Calculated properties

perovskite BaTiO3 with 1 Y substituting for Ti and 1 H interstitial per 8 formula units, lowest-energy config. found, stress = 0, SG P1, pseudocubic a ≤ b ≤ c, single domain, 0 K, const. strain | r²SCAN+rVV10 with PBEsol's Born charges and ε∞ (remark: this method missed its lab check; the cell is polar, so this may be a frozen ferroelectric's response) | mean static relative permittivity: 33.1 | εa(0): 42.4 | static dielectric constant along b: 34.1 | c-axis static dielectric constant: 22.8
interstitial S atom beneath the Rh(110) surface, S coverage of 1.6 atoms/nm², most favorable site 2.15 to 4.3 Å beneath the surface | RPBE on rescaled rev-vdW-DF2 geometries (remark: the same calculation in rev-vdW-DF2 missed its lab check on pure metals; metastable, as a structure with a displaced host atom lies lower) | ΔE_abs of S vs. gas-phase H2S − H2 (negative = exothermic): 2.30 eV | E − E(S on surface): 4.11 eV
splitting of chemisorbed Al(CH3) into a aluminum adatom and adsorbed CH3 on RuAl(110) with a mixed aluminum/ruthenium termination | harmonic transition-state theory on optB88-vdW//rev-vdW-DF2 (remark: the same calculation in rev-vdW-DF2 missed its lab check on barriers) | log10 of the forward rate constant in s⁻¹ at 200 °C: 2.0 | log10 of the forward rate constant in s⁻¹ at 300 °C: 3.7 | log10 of the forward rate constant in s⁻¹ at 400 °C: 4.9 | log10 of the backward rate constant in site⁻¹ s⁻¹ at 300 °C and unit coverages: 8.5
bare a-InGaZnO4 surface, Cl atom (bonded to Ta, and to Zn of the surface) of intact adsorbed TaCl5, coverage 0.86 × 10¹⁴ cm⁻² | PBEsol ΔSCF on r²SCAN+rVV10 geometries (remark: not checked against measurements; one small patch, and a learned potential made the glass; partly dissociated, with a bond stretched by over 18%; a bond of the surface opens) | core-level Cl 2p3/2 binding-energy shift relative to Cl bonded to Ta in gaseous TaCl5, a mean over 5 such atoms: -1.02 eV
In-Zn-O in the amorphous phase (In:Zn at. ratio 1:3), O atom (bonded to 4 Zn; 2.34 Å from the defect) at an O vacancy holding two H (charge +2; as one H on metal and a hydroxyl; the missing O was bonded to 1 In and 3 Zn; nearest metals In at 1.9 Å, Zn at 2.2 Å, Zn at 2.2 Å, Zn at 2.3 Å and In at 3.3 Å) | r²SCAN (remark: not checked against measurements; a learned potential made the glass; without the cell's charged background, about 0.2 eV higher per unit of positive charge; with the core hole its sign may differ) | initial-state ΔBE(O 1s) vs. the O mean in the defect-free film: 0.31 eV | change in the atom's initial-state O 1s binding energy on introducing the defect: 0.22 eV
TaSi2 (P6222), H migration by the interstitial mechanism, at the highest saddle for diffusion along [001], H next to 2 Si and 1 Ta | r²SCAN | minimum H-Si distance: 1.64 Å | minimum H-Ta distance: 1.81 Å | d(H–nearest ideal Si site): 1.32 Å | hydrogen hopping distance: 1.06 Å
a-InGaZnO (In:Ga:Zn = 2:1:3), O atom (bonded to 1 In and 2 Ga; 3.38 Å from the defect) at an O vacancy holding one H (charge +1; as H on metal; the missing O was bonded to 3 In and 1 Zn; nearest metals In at 2.0 Å, In at 2.1 Å, Zn at 2.5 Å, In at 2.6 Å and Zn at 3.2 Å) | HSE06 on r²SCAN geometries (remark: such values missed their lab check; a learned potential made the glass) | ¹⁷O quadrupolar coupling constant C_Q: 5.22 MHz
an O vacancy near the interface of HfO2 on Ga-terminated GaAs(001), 0.4 Å into the amorphous HfO2 from interface 2, the lower cation-terminated (001) face of GaAs against HfO2, at a site bonded to 2 Ga + 1 Hf | HSE (remark: one site in one model; a metastable level; a lower structure may be missing; this method missed its lab check) | defect transition level above the valence band of GaAs for charge +2 → +1, without lattice relaxation after the transition: 1.14 eV | Franck-Condon relaxation energy in charge state +1 after the vertical transition from +2: 0.77 eV | total mass-weighted displacement, +2/+1: 6.6 amu^½ Å
diffusion of the pair of substitutional S and a vacancy on Co sites along the Σ11 (113)[1-10] symmetric tilt grain boundary in fluorite CoSi2 | RPBE (remark: not checked against measurements; a lower path may exist) | migration barrier along [1-10]: 3.79 eV
Ge–Ge bond cleavage by water in the Ge cluster model Ge(GeH3)(OH)2-GeH3 in the aqueous phase, no additional explicit waters, 1 M etchant, direct pathway without adduct formation | ωB97M-V/C-PCM//B3LYP-D4 (remark: this method missed its lab check; ωB97M-V's barriers for Ge and SiGe are far above those from measured etch rates) | maximum Gibbs energy rise from the reactants or any minimum to a later transition state at 25 °C: 166.4 kJ mol⁻¹ | base-10 logarithm of the per-bond Eyring rate (s⁻¹) in neat water at 25 °C: -16.4
(0001) face of wurtzite-structure ZnO after hydroxylation, carrying 5.6 OH bridges per nm², C atom (in C4H10AlO; bonded to 3 H and Al) of the adsorbed product of the step O-H* + AlMe2(OiPr) → O-AlMe(OiPr)* + CH4, coverage 0.92 × 10¹⁴ cm⁻² | r²SCAN+rVV10 (remark: the slab has an unscreened polarization field; the product may have lower forms) | C-H bond length (min): 1.09 Å | maximum C–H bond length: 1.10 Å | bonded C–Al distance: 1.96 Å | height above the topmost non-hydrogen atom of the adsorbate-free surface: 3.1 Å
an extra Nb atom in hydrogenated amorphous silicon carbonitride (SiCN:H) with 39% H, mean over cells' lowest sites | HSE06 on r²SCAN geometries (remark: not checked against measurements; the glass is a bond-switching model; inside a band) | (2+/3+) CTL above the VBM: -0.01 eV
hydroxylated monoclinic HfO2 (-111) facet with 2.3 terminal OH and 2.3 μ-OH groups per nm², surface Hf atom (bonded to 7 O; 1.6 Å below the adsorbate-free surface's top heavy atom) beside intact adsorbed GeCl4, coverage 0.76 × 10¹⁴ cm⁻² | r²SCAN+rVV10 (remark: at best metastable, as a reacted form is lower) | Hf-O bond length (min): 2.09 Å | maximum Hf–O bond length: 2.31 Å
interstitial H defect near the a-Al2O3/β-Ga2O3 interface with (-201) orientation, 0.2 Å into the β-Ga2O3 from interface 1, bonded to 1 O at charge +1, bonded to 3 Al at charge -1 | HSE (remark: one site in one model) | total spin magnetisation in charge state -1: 0.00 Bohr magnetons | distance from the H atom to its nearest bonded neighbor, Al, in the -1 charge state: 1.749 Å | IAO atomic charge of H for the defect in charge state -1: -0.28 e
gaseous Ru(Me-amd)2(CO)2, name: dicarbonylbis(N,N'-dimethylacetamidinato)ruthenium | binary-encounter-Bethe (BEB) theory on G0W0 levels//ωB97X-D3(BJ) (remark: not checked against measurements) | Maxwellian EII rate coefficient at kT_e = 2 eV: 2.2e-15 m³/s | Maxwellian EII rate coefficient at kT_e = 3 eV: 1.3e-14 m³/s | Maxwellian EII rate coefficient at kT_e = 5 eV: 6.9e-14 m³/s | Maxwellian EII rate coefficient at kT_e = 10 eV: 3.3e-13 m³/s
Ru2Al3 (I4/mmm), Re dissolved, chemical potentials bounded by the elemental phases or spontaneous vacancy formation, competing compounds not considered | r²SCAN (remark: this method missed its lab check) | equilibrium Ea for Ru-vacancy-assisted diffusion from the ground-state site, Ru-rich: 6.87 eV | equilibrium Ea for Al-vacancy-assisted diffusion from the ground-state site, Ru-rich: 2.91 eV | equilibrium Ea for Ru-vacancy-assisted diffusion from the ground-state site, Al-rich: 3.56 eV | equilibrium Ea for Al-vacancy-assisted diffusion from the ground-state site, Al-rich: 5.99 eV
In-Zn-O in the amorphous phase (In:Zn at. ratio 1:5), O atom (bonded to 1 In and 3 Zn; 3.73 Å from the defect) at an O vacancy (charge +2; the missing O was bonded to 2 In and 2 Zn; nearest metals In at 2.2 Å, Zn at 2.2 Å, In at 2.4 Å, Zn at 2.5 Å and Zn at 3.2 Å) | LAK on r²SCAN geometries (remark: such values missed their lab check; a learned potential made the glass; the structure isn't a minimum in HSE06) | ¹⁷O quadrupolar coupling constant C_Q: 1.83 MHz
single-atom Ni on H-saturated diamond(111) (one H per top-layer C) | rev-vdW-DF2 (remark: the same calculation in r2SCAN+rVV10 missed its lab check on metal adatoms; it has partly or wholly broken a bond of the surface; the program warned about an electronic state) | atomic adsorption energy with respect to the isolated atom (negative means binding): -1.171 eV
Ga-Zn-O in the amorphous phase (Ga:Zn at. ratio 1:2), O atom (bonded to 1 Ga and 2 Zn; to 1 Ga and 3 Zn without the defect; 3.02 Å from the defect) at an O vacancy holding one H (charge -1; as H on metal; the missing O was bonded to 1 Ga and 3 Zn; nearest metals Zn at 1.8 Å, Zn at 1.9 Å, Zn at 1.9 Å, Ga at 2.3 Å and Zn at 3.2 Å) | r²SCAN (remark: not checked against measurements; a learned potential made the glass; metals trap two of the electrons, and in HSE06 such forms are almost never as stable as charge +1; without the cell's charged background, about 0.2 eV higher per unit of positive charge; with the core hole its sign may differ) | initial-state ΔBE(O 1s) vs. the O mean in the defect-free film: -0.07 eV | change in the atom's initial-state O 1s binding energy on introducing the defect: -0.22 eV
HCHO* dissociation to CH2* + O* on CH2CHCH2/Ir(111) with 2.9 CH2CHCH2 species/nm², 1.03 nm² surface supercell | harmonic transition-state theory on r²SCAN+rVV10//rev-vdW-DF2 (remark: the same calculation in rev-vdW-DF2 missed its lab check on clean surfaces' barriers) | log10 of the forward rate constant in s⁻¹ at 200 °C: 1.9 | log10 of the forward rate constant in s⁻¹ at 300 °C: 3.8 | log10 of the forward rate constant in s⁻¹ at 400 °C: 5.2 | log10 of the backward rate constant in site⁻¹ s⁻¹ at 300 °C and unit coverages: 0.7
GaAl7N8 (Cm), Li on Al's site, an ordered alloy, on the 2a site with 4 N neighbours at a mean 1.90 Å | HSE | d_min(Li–N), q = -2: 2.02 Å | displacement of Li from the lattice site in charge state -2: 0.01 Å
amorphous solid Ti30W45N25, melt-and-quench structure, atoms held fixed | LDA + Kubo-Greenwood on PBEsol geometries (remark: the same calculation in r2SCAN missed its lab check on glasses; its elements have begun to separate, so it may depend on the cell's size; a learned potential made the glass) | residual electrical resistivity ρ_res: 169 μΩ cm
bare Al(111), C atom (bonded to 3 H and N; one of 2 alike) of intact adsorbed SiH3(NMe2), coverage 0.91 per nm² | RPBE ΔSCF on r²SCAN+rVV10 geometries (remark: not checked against measurements; the hole is probably overscreened in this small cell) | core-level C 1s binding-energy shift (relative to C bonded to 3 H and N in gaseous SiH3(NMe2), after adding the adsorbate-free surface's work function): -1.07 eV
hydroxylated (111) surface of bixbyite Y2O3 with a bridging OH density of 3.1 nm⁻², band of the umbrella of CH3 bonded to Si (3 modes per cell) at the reacting site after the step O-H* + SiMe3(NMe2) → O-SiMe3* + HNMe2, 1.9 nm² supercell | rev-vdW-DF2 (remark: not checked against measurements; the product may have lower forms) | IR intensity per cell with the field normal to the surface: 19 km/mol